Q: What does PBEsol + non-self-consistent spin-orbit coupling on rescaled r²SCAN geometries give for a freestanding 1.17-nm-thick (110)-oriented thin film of cubic Ta (space group Im-3m) (5 monolayers, 300 K, transport along [001]) (remark: not checked against measurements)?
A: The ballistic electrical conductance per unit transverse length is 25.2 G₀/nm, the conductance per unit cross-section in the ballistic limit is 1.69 ×10¹⁵ S/m², the specific ballistic conductance (G/A) divided by its bulk value is 0.905 and the conductivity relative to bulk at the same constant relaxation time is 0.784.

Q: What does ωB97M-V without VV10//ωB97X-D3(BJ) give for gaseous Ta(NEt)I3 (name: (ethylimido)triiodotantalum)?
A: The dipole moment is 2.02 D.

Q: What does binary-encounter-Bethe (BEB) theory on Hartree-Fock orbitals with an ωB97M-V threshold give for gaseous CoCl2(NHMe2) (name: dichloro(dimethylamine)cobalt) (remark: not checked against measurements; Hartree-Fock's electronic state may differ from DFT's)?
A: The total electron-impact ionization cross section at 70 eV is 16.5 Å², the total electron-impact ionization cross section at 100 eV is 16.3 Å², the total electron-impact ionization cross section at 200 eV is 13.3 Å², the total electron-impact ionization cross section at 500 eV is 8.03 Å² and the total electron-impact ionization cross section at 1000 eV is 4.95 Å².

Q: What does PBE0-D4//rev-vdW-DF2 give for solid W(C3H6N2)(CO)5 (C3H6N2 has SMILES [C-]1=[NH+]CCN1) (molecular crystal, space group P-1, 2 formula units per primitive cell) (remark: the same calculation in rev-vdW-DF2 missed its lab check on differences between like compounds)?
A: The sublimation energy excluding zero-point and thermal contributions is 119.2 kJ mol⁻¹, the enthalpy change on sublimation at 298 K is 113.1 kJ mol⁻¹ and the D4 term of the sublimation energy excluding zero-point and thermal effects is 100.4 kJ mol⁻¹.

Task: estimate the HSE06 on r²SCAN+rVV10 geometries result for Ce-doped antipolar orthorhombic Pbca Hf0.5Zr0.5O2 with 3.12% of the cation sites occupied by Ce (fully relaxed, single Zr16Hf15CeO64 SQS) (remark: not checked against measurements).
Answer: E_HOMO − E_HOMO(polar Pca2_1 phase), anion-aligned -0.12 eV and CBM relative to the polar Pca21 phase's CBM, anion-aligned -0.01 eV

Task: estimate the PBE0-D3(BJ)//ωB97X-D3(BJ) result for the gas-phase dissociative ionization e⁻ + WF5(NEtMe) → WF4(NEtMe) + F⁺ + 2 e⁻ (remark: not checked against measurements).
Answer: Eth (thermochemical, 0 K) 21.83 eV

Q: What does GGA-PBEsol give for polar Pca2₁ HfO2 containing La on 6.25% of cation sites together with compensating O-site vacancies on 1.56% of O sites (fully relaxed, single Hf30La2O63 SQS) (remark: not checked against measurements)?
A: The mean high-frequency relative permittivity is 5.11.

Q: What does PBEsol on HSE06 geometries give for Cu on Zn's site next to N on O's site in wurtzite ZnO (space group P63mc) (charge 0, spin 1, about C1 symmetry, nucleus: Zn with 1 N at 1.96 Å and 3 O at 1.97 to 2.00 Å, 3.16 Å from the atom with the most spin)?
A: The ⁶⁷Zn quadrupolar coupling constant CQ is -9.76 MHz and the integrated spin magnetization in the atom's Voronoi volume is 0.030 electrons.

Q: What does PBE0-D3(BJ)//ωB97X-D3(BJ) give for the gas-phase dissociative electron attachment e⁻ + RuO2F2 → RuO2F + F⁻ (remark: not checked against measurements)?
A: The Eth (thermochemical, 0 K) is -0.16 eV.

Task: estimate the r²SCAN ΔSCF on r²SCAN+rVV10 geometries result for a Fe atom (in C4FeO4; bonded to 4 C, and to 3 Cu of the surface) of reacted Fe(CO)5 (split into C4FeO4 (on Cu) and CO (on Cu)) on bare (111)-oriented copper surface (adsorbed at an areal density of 1.14/nm²) (remark: its lab check passed, but had no case like this; its calibration, in a metal, may not carry over; other products may be lower; less sure for a transition metal in a compound).
Answer: Fe 2p3/2 BE (vs. EF, one-point calibration to experiment) 707.96 eV

Q: What does optB88-vdW//rev-vdW-DF2 give for the elementary step SiFCH3* → SiCH3* + F* on the Ru/Si-terminated (110) surface of RuSi in the CsCl structure type (remark: the same calculation in rev-vdW-DF2 missed its lab check; no saddle, and the path may rise further; the top lies below the separated reactants or products)?
A: The barrier along the proposed path, relative to the adsorbed reactant is 0.61 eV.

Task: estimate the PBE0-D3(BJ) result for the gas-phase reaction TeMeCl → TeMe + Cl.
Answer: r(Te-Cl), leaving ligand, reactant geometry 2.338 Å, total Mayer-Wiberg bond order to the leaving ligand 0.88, relaxed force constant of the cleaved bond, before cleavage 232 N/m, total Bader charge of the departing ligand in the reactant complex -0.48 e and electronic dissociation energy to unrelaxed fragments 291 kJ mol⁻¹

Task: estimate the HSE06 ΔSCF on r²SCAN+rVV10 geometries result for an F atom (bonded to W; one of 4 alike) of intact adsorbed WF6 on pristine surface of amorphous InGaZnO4 (adsorbed at an areal density of 0.86/nm²) (remark: not checked against measurements; one small patch, and a learned potential made the glass; partly dissociated, with a bond stretched by over 18%; a bond of the surface opens; less sure, as electrons probably drifted into a level that the hole pulls down).
Answer: F 1s BE shift (reference: F attached to W in WF6 vapor) -1.93 eV

Task: estimate the LAK on r²SCAN geometries result for an O atom (bonded to 3 In at 2.05 to 2.11 Å) in amorphous-phase In2O3 (quenched structure 3, no defects) (remark: such values missed their lab check; a learned potential made the glass).
Answer: oxygen-17 quadrupolar coupling C_Q 4.55 MHz

Task: estimate the PBEsol ΔSCF on r²SCAN+rVV10 geometries result for a surface Ru atom (bonded to 9 Ru, and to F of the adsorbate; 1.2 Å below the adsorbate-free surface's top heavy atom) beside intact adsorbed HF on Ru(0001), with a quarter layer of O in hcp hollows (2×2) (coverage 0.99 per nm²) (remark: its lab check passed, but had no case like this).
Answer: Ru 3d5/2 BE (vs. EF, one-point calibration to experiment) 279.65 eV and XPS chemical shift of Ru 3d5/2 from the substrate component -0.35 eV

Q: What does PBEsol + Boltzmann transport with a constant mean free path give for hexagonal Hf5Si3 (space group P63/mcm) (r2SCAN-optimized geometry) (remark: the same calculation in r2SCAN missed its lab check; the mean Hall coefficient's sign depends on the scattering that is assumed)?
A: The ordinary low-field Hall coefficient RH for B ∥ a at 295 K (negative for electrons) is -1.54 ×10⁻¹⁰ m³/C, the low-field ordinary RH (295 K, H ∥ c) is -1.03 ×10⁻¹⁰ m³/C and the directional mean of the ordinary Hall coefficient for ωcτ ≪ 1 at 295 K (RH < 0 for electrons) is -1.37 ×10⁻¹⁰ m³/C.

Q: What does PBE0-D3(BJ)//ωB97X-D3(BJ) give for the gas-phase dissociative electron attachment e⁻ + SiMe(CF3) → Si(CF3) + CH3⁻ (remark: not checked against measurements)?
A: The Eth (thermochemical, 0 K) is 3.26 eV.

Q: What does r²SCAN on r²SCAN+rVV10 geometries give for a surface N atom (bonded to 2 H and Si, and to Br of the adsorbate; donating an H bond to N; level with the adsorbate-free surface's top heavy atom) beside intact adsorbed Br2 on (0001) surface of β-Si3N4 with NH2 and NH coverages of 6.0 and 6.0 nm⁻² (adsorbed at an areal density of 0.67/nm²)?
A: The ground-state Bader charge of N is -1.47 e and the Bader atomic charge q(N) in the core-hole final state, hole charge counted is -1.38 e.

Task: estimate the r²SCAN+rVV10 result for the reaction Mo(cht)(CO)3 → Mo(cht)(CO)2* + CO* (Mo(cht)(CO)3 = tricarbonyl(cycloheptatriene)molybdenum) at a full inhibitor layer of 3-hexyne (bound by hexyne → C6H9* + ½ H2; 3.4 per nm²), less one molecule per cell, on W (110), bare (cell footprint 1.48 nm²) (remark: not checked against measurements; a spectator ligand has slipped on or left its metal).
Answer: reaction energy to the adsorbed products, relative to the separated reactants -2.94 eV

Task: estimate the GGA-PBEsol result for Ag_5 cluster on α-cristobalite SiO2(101) with 4.9 single silanols per nm² (adsorption only, no surface reaction) (remark: the same calculation in r2SCAN+rVV10 missed its lab check; the flat form isn't level).
Answer: energy of the heaped or upright form less the flat-lying form 0.00 eV

Q: What does HSE06 + Boltzmann transport with a constant relaxation time give for orthorhombic Y3Rh3Ga8 (space group Immm) (structure optimized with r2SCAN, axes chosen so that c > b > a) (remark: the same calculation in r2SCAN missed its lab check on Hall coefficients for a constant mean free path; the mean Hall coefficient's sign depends on the scattering that is assumed)?
A: The ordinary low-field Hall coefficient RH for B ∥ a at 295 K (negative for electrons) is -8.64 ×10⁻¹⁰ m³/C, the ordinary low-field Hall coefficient RH for B ∥ b at 295 K (negative for electrons) is -0.411 ×10⁻¹⁰ m³/C, the low-field ordinary RH (295 K, H ∥ c) is 0.080 ×10⁻¹⁰ m³/C and the directional mean of the ordinary Hall coefficient for ωcτ ≪ 1 at 295 K (RH < 0 for electrons) is -2.99 ×10⁻¹⁰ m³/C.

Task: estimate the DD-PBE0 on r²SCAN+rVV10 geometries result for perovskite LaLuO3 ((001) film at +1% biaxial strain, space group P21/m) (remark: not checked against measurements; 4f levels left out).
Answer: calculated band gap 6.98 eV

Q: What does r²SCAN+rVV10 with HSE06 band edges give for Y(Mo) in molybdenite (MoS2) (space group P63/mmc) (remark: a charge may not be stable; this method missed its lab check)?
A: The q_min (lowest stable charge state) is -3 e.

Q: What does r²SCAN+rVV10//rev-vdW-DF2 give for an adlayer of (CH3)3CN on Mo(110) (1.75 nm² cell) (remark: not checked against measurements)?
A: The mean formation energy per adsorbate at 0.6 per nm², referenced to CH4(g), NH3(g) and H2(g) is 0.89 eV, the mean formation energy per adsorbate at 1.1 per nm², referenced to CH4(g), NH3(g) and H2(g) is 0.85 eV, the mean formation energy per adsorbate at 1.7 per nm², referenced to CH4(g), NH3(g) and H2(g) is 0.84 eV, the mean formation energy per adsorbate at 2.3 per nm², referenced to CH4(g), NH3(g) and H2(g) is 0.83 eV, the mean formation energy per adsorbate at 2.9 per nm², referenced to CH4(g), NH3(g) and H2(g) is 0.97 eV and the mean formation energy per adsorbate at 3.4 per nm², referenced to CH4(g), NH3(g) and H2(g) is 1.16 eV.